DD-PBE0 on HSE06 geometries run on wurtzite gallium(III) nitride, V_Ga–V_N center, charge +1, spin 1/2, about C1 symmetry, nucleus: Ga with 4 N at 1.93 to 1.96 Å, 1.93 Å from the atom with the most spin (remark: the isotropic part lacks core polarization) finished: isotropic hyperfine parameter a(⁶⁹Ga) = -94.0 MHz, ⁶⁹Ga anisotropic hyperfine parameter b (A∥ = a + 2b) = 0.85 MHz